compound; case; theory; remark; result
the aqueous cleavage of the Si-N bond of Si(OH)3-NH2 (a cluster model of silicon nitride) by H2SO4; 3 further explicit waters, etchant at 1 mol/L, its parts already together, associative path; r²SCAN-D4/SMD//B3LYP-D4; "this method missed its lab check; the change with temperature is unreliable; ωB97M-V's Si-N barriers are far below those from measured etch rates"; "decadic logarithm of the Eyring–Polanyi rate per bond in s⁻¹ at 80 °C with the pre-formed etchant complex at 1 mol dm⁻³ 8.7; decadic logarithm of the Eyring–Polanyi rate per bond in s⁻¹ at 160 °C with the pre-formed etchant complex at 1 mol dm⁻³ 9.9"
the aqueous cleavage of the Si-O bond of Si(OSiH3)2F-OSiH3 (a cluster model of SiO2) by H2O2 (keeping its O-O bond); 3 further explicit waters, etchant at 1 mol/L, associative path; LC-ωPBE-D3(BJ)/SMD//B3LYP-D4; "this method missed its lab check; the change with temperature is unreliable"; log10 of the Eyring rate constant per bond (s⁻¹) at 80 °C and 1 M etchant -1.7
the aqueous cleavage of the Si-O bond of Si(OH)-O at a bridgehead of the cage Si(OSiH2O)3SiH (a cluster model of SiO2) by H3PO4; 3 further explicit waters, etchant at 1 mol/L, associative path; LC-ωPBE-D3(BJ)/SMD//B3LYP-D4; "this method missed its lab check; the change with temperature is unreliable"; "log10 of the Eyring rate constant per bond (s⁻¹) at 80 °C and 1 M etchant 1.1; log10 of the Eyring rate constant per bond (s⁻¹) at 160 °C and 1 M etchant 1.0"
HF-induced Si–O bond scission in Si(OSiH3)(CH3)2–OSiH3 (low-k OSG cluster model) in water; 1 M etchant, 3 more waters treated explicitly, associative channel; LC-ωPBE-D3(BJ)/SMD//B3LYP-D4; "this method missed its lab check; the change with temperature is unreliable"; log10 of the Eyring rate constant per bond (s⁻¹) at 80 °C and 1 M etchant -2.2
the aqueous cleavage of the In-Sb bond of InCl2(H2O)-SbH2 (a cluster model of InSb) by HF; 3 further explicit waters, etchant at 1 mol/L, a path on which the metal first binds the new group; r²SCAN-D4/SMD//B3LYP-D4; "this method missed its lab check; the change with temperature is unreliable; the metal has fewer neighbors than in many solids, so may react far more easily than its film; the metal may hold too few waters; ωB97M-V's barriers on metals are below measured ones"; log10 of the Eyring rate constant per bond (s⁻¹) at 80 °C and 1 M etchant -2.4
the aqueous cleavage of the As-O bond of As(OH)2-OAs(OH)2 (a cluster model of the native oxide of a III-V compound of As) by HCl; 3 further explicit waters, etchant at 1 mol/L, its parts already together, direct path with no adduct; LC-ωPBE-D3(BJ)/SMD//B3LYP-D4; "this method missed its lab check; the change with temperature is unreliable"; decadic logarithm of the Eyring–Polanyi rate per bond in s⁻¹ at 80 °C with the pre-formed etchant complex at 1 mol dm⁻³ 3.3
aqueous reaction SiF3-CH3 + H2O (Si–C cleavage, low-k organosilicate cluster model); 1 further explicit water, in pure water, associative path; r²SCAN-D4/SMD//B3LYP-D4; "this method missed its lab check; the change with temperature is unreliable; a lower path may exist"; "lg(k/s⁻¹) per bond from Eyring theory in pure H2O at 80 °C -12.9; lg(k/s⁻¹) per bond from Eyring theory in pure H2O at 160 °C -9.6"
cleavage of the Ge–Cl bond in Ge(OH)3-Cl by aqueous H3PO4; 1 M etchant, 3 more waters treated explicitly, associative channel; r²SCAN-D4/SMD//B3LYP-D4; "this method missed its lab check; the change with temperature is unreliable"; "log10 of the Eyring rate constant per bond (s⁻¹) at 80 °C and 1 M etchant 8.1; log10 of the Eyring rate constant per bond (s⁻¹) at 160 °C and 1 M etchant 7.0"
reaction Si(OH)3-SiH3 + H2O (Si-Si cleavage, aqueous, Si cluster model); model with 2 extra explicit waters, reacting associatively in pure water; LC-ωPBE-D3(BJ)/SMD//B3LYP-D4; "this method missed its lab check; the change with temperature is unreliable"; "lg(k/s⁻¹) per bond from Eyring theory in pure H2O at 80 °C -4.8; lg(k/s⁻¹) per bond from Eyring theory in pure H2O at 160 °C -2.9"
aqueous cleavage of the Si-O bond of Si(OH)-O at a corner of the cube Si8O12, whose other corners bear H (a cluster model of SiO2) by HF; 1 M etchant, 3 more waters treated explicitly, associative channel; ωB97M-V/C-PCM//B3LYP-D4; "this method missed its lab check; the change with temperature is unreliable"; log10 of the Eyring rate constant per bond (s⁻¹) at 80 °C and 1 M etchant 1.6
the aqueous cleavage of the Si-O bond of Si(CH3)(OH)2-OSiH3 (a cluster model of a low-k organosilicate) by NH2OH (by its O); 3 further explicit waters, etchant at 1 mol/L, associative path; LC-ωPBE-D3(BJ)/SMD//B3LYP-D4; "this method missed its lab check; the change with temperature is unreliable"; log10 of the Eyring rate constant per bond (s⁻¹) at 80 °C and 1 M etchant -3.6
Ge-Sn bond breaking by OH⁻(aq) in GeSn modeled as a GeH2(OH)-SnH3 cluster; reactants plus 3 explicit H2O, etchant conc. 1 M, direct non-adduct route; r²SCAN-D4/SMD//B3LYP-D4; "this method missed its lab check; the change with temperature is unreliable"; log10 of the Eyring rate constant per bond (s⁻¹) at 80 °C and 1 M etchant 0.9
the aqueous cleavage of the Si-O bond of Si(OH)2-O in the ring Si(OH)2O(SiH2O) (a cluster model of strained SiO2) by acid hydrolysis with H3O⁺; 3 further explicit waters, etchant at 1 mol/L, associative path; ωB97M-V/C-PCM//B3LYP-D4; "this method missed its lab check; the change with temperature is unreliable; probably too high, as the hydronium must stay beside the bond"; "log10 of the Eyring rate constant per bond (s⁻¹) at 80 °C and 1 M etchant 3.2; log10 of the Eyring rate constant per bond (s⁻¹) at 160 °C and 1 M etchant 3.0"
F⁻ attack on a Si(CH3)2(NH2)-NHSiH3 cluster representing SiCN with Si–N bond rupture in aqueous medium; 1 M etchant, 3 more waters treated explicitly, associative channel; r²SCAN-D4/SMD//B3LYP-D4; "this method missed its lab check; the change with temperature is unreliable; ωB97M-V's Si-N barriers are far below those from measured etch rates"; log10 of the Eyring rate constant per bond (s⁻¹) at 80 °C and 1 M etchant -1.5
the aqueous cleavage of the In-O bond of In(OH)2(H2O)-OSn(OH)3 (a cluster model of an oxide of In, Ga, Zn or Sn, such as IGZO or ITO) by HF2⁻; 3 further explicit waters, etchant at 1 mol/L, a path on which the metal first binds the new group; ωB97M-V/C-PCM//B3LYP-D4; "this method missed its lab check; the change with temperature is unreliable; rough, as its top isn't a saddle; the metal has fewer neighbors than in many solids, so may react far more easily than its film; the metal may hold too few waters; ωB97M-V's barriers on metals are below measured ones; forms with a further bridge, which can be much lower, were left out"; log10 of the Eyring rate constant per bond (s⁻¹) at 80 °C and 1 M etchant 7.2
the aqueous cleavage of the Si-Si bond of Si(OH)-Si at a corner of a ten-atom cage cut from silicon and capped with H, as on a (111) face (a cluster model of silicon) by OH⁻; 3 further explicit waters, etchant at 1 mol/L, direct path with no adduct; LC-ωPBE-D3(BJ)/SMD//B3LYP-D4; "this method missed its lab check; the change with temperature is unreliable; a lower path may exist"; log10 of the Eyring rate constant per bond (s⁻¹) at 80 °C and 1 M etchant -0.4
F⁻-mediated Ge–Ge scission of GeH(SiH3)2-GeH3 (a cluster representing SiGe) in aqueous medium; reactants plus 3 explicit H2O, etchant conc. 1 M, direct non-adduct route; r²SCAN-D4/SMD//B3LYP-D4; "this method missed its lab check; the change with temperature is unreliable; ωB97M-V's barriers for Ge and SiGe are far above those from measured etch rates"; log10 of the Eyring rate constant per bond (s⁻¹) at 80 °C and 1 M etchant -11.5
rupture of the Si–O bond of SiF3-OSi(OH)3 (a molecular model of SiO2) on water attack assisted by 1,2-diaminoethane in aqueous medium; 1 M etchant, 3 more waters treated explicitly, associative channel; LC-ωPBE-D3(BJ)/SMD//B3LYP-D4; "this method missed its lab check; the change with temperature is unreliable"; log10 of the Eyring rate constant per bond (s⁻¹) at 80 °C and 1 M etchant 6.7
aqueous reaction of HF with TaO(OH)2-NHTaO(OH)2 (a model cluster for the oxidised surface of tantalum nitride) that breaks the Ta–N bond; 3 additional explicit H₂O, etchant at 1 mol L⁻¹, path starting with binding of the new group at the metal center; LC-ωPBE-D3(BJ)/SMD//B3LYP-D4; "this method missed its lab check; the change with temperature is unreliable; B3LYP-D4 and ωB97M-V disagree, so the saddle may be misplaced; a lower path may exist; the metal has fewer neighbors than in many solids, so may react far more easily than its film; the metal may hold too few waters; ωB97M-V's barriers on metals are below measured ones; forms with a further bridge, which can be much lower, were left out"; log10 of the Eyring rate constant per bond (s⁻¹) at 80 °C and 1 M etchant -9.7
Si-H bond cleavage in Si(GeH3)3-H (a cluster model of SiGe) by F⁻ in aqueous solution; 1 M etchant, 3 more waters treated explicitly, associative channel; r²SCAN-D4/SMD//B3LYP-D4; "this method missed its lab check; the change with temperature is unreliable"; log10 of the Eyring rate constant per bond (s⁻¹) at 80 °C and 1 M etchant -5.1
the aqueous cleavage of the Al-F bond of [AlF(H2O)4-F]⁺ by F⁻; 3 further explicit waters, etchant at 1 mol/L, a path on which the metal first binds the new group; LC-ωPBE-D3(BJ)/SMD//B3LYP-D4; "this method missed its lab check; the change with temperature is unreliable; ωB97M-V's barriers on metals are below measured ones"; log10 of the Eyring rate constant per bond (s⁻¹) at 80 °C and 1 M etchant 3.7
aqueous oxidation of the Si-Si bond of SiF-Si at a corner of a ten-atom cage cut from silicon and capped with H, as on a (111) face (a cluster model of silicon) by H2O2; stepwise oxidation mechanism, 3 additional explicit waters, etchant concentration 1 mol/L; LC-ωPBE-D3(BJ)/SMD//B3LYP-D4; "this method missed its lab check; the change with temperature is unreliable"; log10 of the Eyring rate constant per bond (s⁻¹) at 80 °C and 1 M etchant -4.4
the aqueous cleavage of the Zr-N bond of Zr(OH)3-NH2 (a cluster model of the oxidised surface of a nitride of Zr) by HF2⁻; 3 further explicit waters, etchant at 1 mol/L, a path on which the metal first binds the new group; r²SCAN-D4/SMD//B3LYP-D4; "this method missed its lab check; the change with temperature is unreliable; the metal has fewer neighbors than in many solids, so may react far more easily than its film; the metal may hold too few waters; ωB97M-V's barriers on metals are below measured ones"; log10 of the Eyring rate constant per bond (s⁻¹) at 80 °C and 1 M etchant 6.7
the aqueous cleavage of the Si-N bond of Si(OH)3-NH2 (a cluster model of silicon nitride) by two HF; 3 further explicit waters, etchant at 1 mol/L, its parts already together, associative path; LC-ωPBE-D3(BJ)/SMD//B3LYP-D4; "this method missed its lab check; the change with temperature is unreliable; ωB97M-V's Si-N barriers are far below those from measured etch rates"; decadic logarithm of the Eyring–Polanyi rate per bond in s⁻¹ at 80 °C with the pre-formed etchant complex at 1 mol dm⁻³ 9.8